crystal  space group  theory  result
tetragonal BaMnRhP2  I-4m2  DFT-PBEsol  bulk modulus B 94 GPa
Cs4Cl3Br  Pm-3m  hybrid DFT (HSE06)  calculated widest band gap in the vicinity of the Fermi level 5.772 eV; calculated E_LUMO − E_HOMO 5.772 eV